gaseous Cu(P(CH3)3)Cp, 10 Pa in 100 Pa of N2 by unimolecular rate theory on ωB97M-V//PBE0-D3(BJ) (remark: this method missed its lab check on main-group rates; unsure, as CCSD(T) disagrees) => log10 of an upper bound on the summed rates of all one-step unimolecular decomposition channels in s⁻¹ at 100 °C -10.2, log10 of an upper bound on the summed rates of all one-step unimolecular decomposition channels in s⁻¹ at 200 °C -4.0, log10 of an upper bound on the summed rates of all one-step unimolecular decomposition channels in s⁻¹ at 300 °C 0.0, log10 of an upper bound on the summed rates of all one-step unimolecular decomposition channels in s⁻¹ at 400 °C 2.8, temperature at which the maximum estimate of the total one-step unimolecular dissociation rate reaches 0.01 s⁻¹ 245 °C
gaseous MoOBr4, 10 Pa in 100 Pa of N2 by unimolecular rate theory on PBE0-D3(BJ) (remark: the same calculation in ωB97M-V missed its lab check on main-group rates) => log10 of an upper bound on the summed rates of all one-step unimolecular decomposition channels in s⁻¹ at 100 °C -2.8, log10 of an upper bound on the summed rates of all one-step unimolecular decomposition channels in s⁻¹ at 200 °C 0.4, log10 of an upper bound on the summed rates of all one-step unimolecular decomposition channels in s⁻¹ at 300 °C 2.3, log10 of an upper bound on the summed rates of all one-step unimolecular decomposition channels in s⁻¹ at 400 °C 3.6, temperature at which the maximum estimate of the total one-step unimolecular dissociation rate reaches 0.01 s⁻¹ 120 °C
gaseous ZrI4, 10 Pa in 100 Pa of N2 by unimolecular rate theory on PBE0-D3(BJ) (remark: the same calculation in ωB97M-V missed its lab check on main-group rates) => log10 of an upper bound on the summed rates of all one-step unimolecular decomposition channels in s⁻¹ at 100 °C -28.5, log10 of an upper bound on the summed rates of all one-step unimolecular decomposition channels in s⁻¹ at 200 °C -19.2, log10 of an upper bound on the summed rates of all one-step unimolecular decomposition channels in s⁻¹ at 300 °C -13.4, log10 of an upper bound on the summed rates of all one-step unimolecular decomposition channels in s⁻¹ at 400 °C -9.4, temperature at which the maximum estimate of the total one-step unimolecular dissociation rate reaches 0.01 s⁻¹ 760 °C
gaseous C6H6, 10 Pa in 100 Pa of N2 by unimolecular rate theory on CCSD(T)//PBE0-D3(BJ) (remark: the same calculation in ωB97M-V missed its lab check on main-group rates; faster routes may be missing) => log10 of an upper bound on the summed rates of all one-step unimolecular decomposition channels in s⁻¹ at 100 °C -48.2, log10 of an upper bound on the summed rates of all one-step unimolecular decomposition channels in s⁻¹ at 200 °C -34.3, log10 of an upper bound on the summed rates of all one-step unimolecular decomposition channels in s⁻¹ at 300 °C -25.2, log10 of an upper bound on the summed rates of all one-step unimolecular decomposition channels in s⁻¹ at 400 °C -18.8
gaseous CH3CHCHC(CH3)O, 10 Pa in 100 Pa of N2 by unimolecular rate theory on r2SCAN-D4//PBE0-D3(BJ) (remark: the same calculation in ωB97M-V missed its lab check on main-group rates; faster routes may be missing) => log10 of an upper bound on the summed rates of all one-step unimolecular decomposition channels in s⁻¹ at 100 °C -24.5, log10 of an upper bound on the summed rates of all one-step unimolecular decomposition channels in s⁻¹ at 200 °C -15.2, log10 of an upper bound on the summed rates of all one-step unimolecular decomposition channels in s⁻¹ at 300 °C -9.2, log10 of an upper bound on the summed rates of all one-step unimolecular decomposition channels in s⁻¹ at 400 °C -5.0, temperature at which the maximum estimate of the total one-step unimolecular dissociation rate reaches 0.01 s⁻¹ 495 °C
gaseous SiH3OC(CF3)(CHC(CF3)(O)), 10 Pa in 100 Pa of N2 by unimolecular rate theory on PBE0-D3(BJ) (remark: the same calculation in ωB97M-V missed its lab check on main-group rates; faster routes may be missing) => log10 of an upper bound on the summed rates of all one-step unimolecular decomposition channels in s⁻¹ at 100 °C -5.6, log10 of an upper bound on the summed rates of all one-step unimolecular decomposition channels in s⁻¹ at 200 °C -1.1, log10 of an upper bound on the summed rates of all one-step unimolecular decomposition channels in s⁻¹ at 300 °C 1.8, log10 of an upper bound on the summed rates of all one-step unimolecular decomposition channels in s⁻¹ at 400 °C 3.9, temperature at which the maximum estimate of the total one-step unimolecular dissociation rate reaches 0.01 s⁻¹ 175 °C
gaseous CH3C(CH2)NH2, 10 Pa in 100 Pa of N2 by unimolecular rate theory on PBE0-D3(BJ) (remark: the same calculation in ωB97M-V missed its lab check on main-group rates; faster routes may be missing) => log10 of an upper bound on the summed rates of all one-step unimolecular decomposition channels in s⁻¹ at 100 °C -33.7, log10 of an upper bound on the summed rates of all one-step unimolecular decomposition channels in s⁻¹ at 200 °C -23.1, log10 of an upper bound on the summed rates of all one-step unimolecular decomposition channels in s⁻¹ at 300 °C -16.1, log10 of an upper bound on the summed rates of all one-step unimolecular decomposition channels in s⁻¹ at 400 °C -11.2, temperature at which the maximum estimate of the total one-step unimolecular dissociation rate reaches 0.01 s⁻¹ 725 °C
gaseous CH3CH(CH3)NCHCH3, 10 Pa in 100 Pa of N2 by unimolecular rate theory on CCSD(T)//PBE0-D3(BJ) (remark: the same calculation in ωB97M-V missed its lab check on main-group rates; faster routes may be missing) => log10 of an upper bound on the summed rates of all one-step unimolecular decomposition channels in s⁻¹ at 100 °C -23.5, log10 of an upper bound on the summed rates of all one-step unimolecular decomposition channels in s⁻¹ at 200 °C -14.2, log10 of an upper bound on the summed rates of all one-step unimolecular decomposition channels in s⁻¹ at 300 °C -8.2, log10 of an upper bound on the summed rates of all one-step unimolecular decomposition channels in s⁻¹ at 400 °C -4.0, temperature at which the maximum estimate of the total one-step unimolecular dissociation rate reaches 0.01 s⁻¹ 460 °C
gaseous Ru(Me-amd)2(CO)2, 10 Pa in 100 Pa of N2, Me-amd: N,N'-dimethylacetamidinate by unimolecular rate theory on r2SCAN-D4//PBE0-D3(BJ) (remark: the same calculation in ωB97M-V missed its lab check on main-group rates) => log10 of an upper bound on the summed rates of all one-step unimolecular decomposition channels in s⁻¹ at 100 °C -7.4, log10 of an upper bound on the summed rates of all one-step unimolecular decomposition channels in s⁻¹ at 200 °C -1.4, log10 of an upper bound on the summed rates of all one-step unimolecular decomposition channels in s⁻¹ at 300 °C 2.1, log10 of an upper bound on the summed rates of all one-step unimolecular decomposition channels in s⁻¹ at 400 °C 3.9, temperature at which the maximum estimate of the total one-step unimolecular dissociation rate reaches 0.01 s⁻¹ 190 °C
gaseous Ir(CH2CHCHCH2)Cp, 10 Pa in 100 Pa of N2 by unimolecular rate theory on ωB97M(2)//PBE0-D3(BJ) (remark: the same calculation in ωB97M-V missed its lab check on main-group rates; the fastest channel needs a change of spin, so may be far slower) => log10 of an upper bound on the summed rates of all one-step unimolecular decomposition channels in s⁻¹ at 100 °C -40.8, log10 of an upper bound on the summed rates of all one-step unimolecular decomposition channels in s⁻¹ at 200 °C -28.5, log10 of an upper bound on the summed rates of all one-step unimolecular decomposition channels in s⁻¹ at 300 °C -20.4, log10 of an upper bound on the summed rates of all one-step unimolecular decomposition channels in s⁻¹ at 400 °C -14.8
gaseous PtCl2, 10 Pa in 100 Pa of N2 by unimolecular rate theory on CCSD(T)//PBE0-D3(BJ) (remark: the same calculation in ωB97M-V missed its lab check on main-group rates; the program warned about an electronic state; spin-orbit coupling is treated only roughly) => log10 of an upper bound on the summed rates of all one-step unimolecular decomposition channels in s⁻¹ at 100 °C -36.2, log10 of an upper bound on the summed rates of all one-step unimolecular decomposition channels in s⁻¹ at 200 °C -26.3, log10 of an upper bound on the summed rates of all one-step unimolecular decomposition channels in s⁻¹ at 300 °C -19.9, log10 of an upper bound on the summed rates of all one-step unimolecular decomposition channels in s⁻¹ at 400 °C -15.5
gaseous CH2CO, 10 Pa in 100 Pa of N2 by unimolecular rate theory on r2SCAN-D4//PBE0-D3(BJ) (remark: the same calculation in ωB97M-V missed its lab check on main-group rates; faster routes may be missing; the fastest channel needs a change of spin, so may be far slower) => log10 of an upper bound on the summed rates of all one-step unimolecular decomposition channels in s⁻¹ at 100 °C -34.3, log10 of an upper bound on the summed rates of all one-step unimolecular decomposition channels in s⁻¹ at 200 °C -24.3, log10 of an upper bound on the summed rates of all one-step unimolecular decomposition channels in s⁻¹ at 300 °C -17.9, log10 of an upper bound on the summed rates of all one-step unimolecular decomposition channels in s⁻¹ at 400 °C -13.4